## CuGa5 [I4/mcm]
DFT (r2SCAN) results
shear modulus G: 26.3 GPa
Young's modulus E: 70.8 GPa
ν: 0.34
theoretical density: 6.87 g/cm^3
bulk modulus −V(∂P/∂V): 74.2 GPa
AU: 0.47

## monoclinic Ba2Ag2F7 [C2/m, monoclinic]
DFT (r2SCAN) results
shear modulus G: 15.1 GPa
Young's modulus E: 41.1 GPa
ν: 0.36
theoretical density: 5.49 g/cm^3
bulk modulus −V(∂P/∂V): 39.2 GPa
AU: 4.1

## cubic ordered Hf0.5Zr0.5Zn2 [F-43m, cubic]
DFT (r2SCAN) results
shear modulus G: 74.7 GPa
Young's modulus E: 185 GPa
ν: 0.24
theoretical density: 8.99 g/cm^3
bulk modulus −V(∂P/∂V): 118 GPa
AU: 0.01

## tetragonal BaNiSe2 [P4/nmm, tetragonal]
DFT (r2SCAN) results
shear modulus G: 22.6 GPa
Young's modulus E: 57.8 GPa
ν: 0.28
theoretical density: 5.84 g/cm^3
bulk modulus −V(∂P/∂V): 43.9 GPa
AU: 1.2

## tetragonal BaMg2InSn [P4/nmm, tetragonal]
DFT (r2SCAN) results
shear modulus G: 24.9 GPa
Young's modulus E: 61.6 GPa
ν: 0.24
theoretical density: 4.76 g/cm^3
bulk modulus −V(∂P/∂V): 38.7 GPa
AU: 0.03

## tetragonal Ti4Ru5Zn [P4/mmm, tetragonal]
DFT (r2SCAN) results
shear modulus G: 107 GPa
Young's modulus E: 278 GPa
ν: 0.29
theoretical density: 8.91 g/cm^3
bulk modulus −V(∂P/∂V): 222 GPa
AU: 0.22

## orthorhombic BT4 (BaTi4O9) [Pmmn, orthorhombic]
DFT (r2SCAN) results
shear modulus G: 59.8 GPa
Young's modulus E: 159 GPa
ν: 0.33
theoretical density: 4.50 g/cm^3
bulk modulus −V(∂P/∂V): 152 GPa
AU: 0.33
experiment: density 4.522 g/cm³ (orthorhombic, calculated from X-ray cell)

## tetragonal Ta5GeSi2 [I4/mcm, tetragonal]
DFT (r2SCAN) results
shear modulus G: 138 GPa
Young's modulus E: 344 GPa
ν: 0.24
theoretical density: 13.4 g/cm^3
bulk modulus −V(∂P/∂V): 225 GPa
AU: 0.03

## monoclinic CoFe3(PO4)4 [Pm, monoclinic]
r2SCAN+U results
shear modulus G: 53.4 GPa
Young's modulus E: 124 GPa
ν: 0.16
theoretical density: 3.68 g/cm^3
bulk modulus −V(∂P/∂V): 59.9 GPa
AU: 0.27

## rhombohedral LiCa3OsO6 [R-3c, rhombohedral]
DFT (r2SCAN) results
shear modulus G: 62.0 GPa
Young's modulus E: 157 GPa
ν: 0.27
theoretical density: 5.17 g/cm^3
bulk modulus −V(∂P/∂V): 112 GPa
AU: 0.15

## orthorhombic BaRh2O4 [Pmmn, orthorhombic]
DFT (r2SCAN) results
shear modulus G: 45.7 GPa
Young's modulus E: 123 GPa
ν: 0.34
theoretical density: 6.73 g/cm^3
bulk modulus −V(∂P/∂V): 131 GPa
AU: 1.7

## tetragonal LaRh3P [I4mm, tetragonal]
DFT (r2SCAN) results
shear modulus G: 48.4 GPa
Young's modulus E: 132 GPa
ν: 0.37
theoretical density: 9.18 g/cm^3
bulk modulus −V(∂P/∂V): 164 GPa
AU: 0.46

## NiPdTe6 [R-3]
r2SCAN+rVV10 results
shear modulus G: 25.1 GPa
Young's modulus E: 67.3 GPa
ν: 0.34
theoretical density: 7.84 g/cm^3
bulk modulus −V(∂P/∂V): 70.3 GPa
AU: 0.60

## tetragonal YSc2Sb3 [I4/mmm, tetragonal]
r2SCAN+rVV10 results
shear modulus G: 40.8 GPa
Young's modulus E: 102 GPa
ν: 0.25
theoretical density: 5.64 g/cm^3
bulk modulus −V(∂P/∂V): 69.2 GPa
AU: 1.1

## triclinic Rh(SO4)F [P-1, triclinic]
DFT (r2SCAN) results
shear modulus G: 41.0 GPa
Young's modulus E: 102 GPa
ν: 0.25
theoretical density: 4.43 g/cm^3
bulk modulus −V(∂P/∂V): 62.5 GPa
AU: 1.7

## hexagonal SnSeS [P63mc, hexagonal]
r2SCAN+rVV10 results
shear modulus G: 22.0 GPa
Young's modulus E: 54.3 GPa
ν: 0.23
theoretical density: 5.17 g/cm^3
bulk modulus −V(∂P/∂V): 25.1 GPa
AU: 4.0

## monoclinic AgGa5Se8 [C2, monoclinic]
DFT (r2SCAN) results
shear modulus G: 22.3 GPa
Young's modulus E: 56.6 GPa
ν: 0.27
theoretical density: 5.18 g/cm^3
bulk modulus −V(∂P/∂V): 40.5 GPa
AU: 0.76

## orthorhombic Ca2CuGeSi2 [Fmmm, orthorhombic]
DFT (r2SCAN) results
shear modulus G: 54.5 GPa
Young's modulus E: 130 GPa
ν: 0.19
theoretical density: 3.66 g/cm^3
bulk modulus −V(∂P/∂V): 66.0 GPa
AU: 0.73

## tetragonal ZrTaAu [P4/nmm, tetragonal]
DFT (r2SCAN) results
shear modulus G: 59.7 GPa
Young's modulus E: 159 GPa
ν: 0.33
theoretical density: 13.5 g/cm^3
bulk modulus −V(∂P/∂V): 157 GPa
AU: 0.27

## tetragonal Sr2MnNi3As4 [P-4m2, tetragonal]
DFT (r2SCAN) results
shear modulus G: 49.6 GPa
Young's modulus E: 125 GPa
ν: 0.26
theoretical density: 6.54 g/cm^3
bulk modulus −V(∂P/∂V): 87.9 GPa
AU: 0.23

## tetragonal Y2SnTe [I41/amd, tetragonal]
r2SCAN+rVV10 results
shear modulus G: 36.9 GPa
Young's modulus E: 92.0 GPa
ν: 0.25
theoretical density: 5.94 g/cm^3
bulk modulus −V(∂P/∂V): 60.4 GPa
AU: 1.4

## tetragonal Y4Ru3Cu [P4/mmm, tetragonal]
DFT (r2SCAN) results
shear modulus G: 47.8 GPa
Young's modulus E: 125 GPa
ν: 0.31
theoretical density: 7.58 g/cm^3
bulk modulus −V(∂P/∂V): 108 GPa
AU: 0.17

## Mn5Fe3 [Cmmm]
DFT (r2SCAN) results
shear modulus G: 66.0 GPa
Young's modulus E: 167 GPa
ν: 0.27
theoretical density: 7.25 g/cm^3
bulk modulus −V(∂P/∂V): 119 GPa
AU: 2.6

## Mg7NiO8 [P4/mmm]
r2SCAN+U results
shear modulus G: 132 GPa
Young's modulus E: 315 GPa
ν: 0.19
theoretical density: 3.99 g/cm^3
bulk modulus −V(∂P/∂V): 171 GPa
AU: 0.09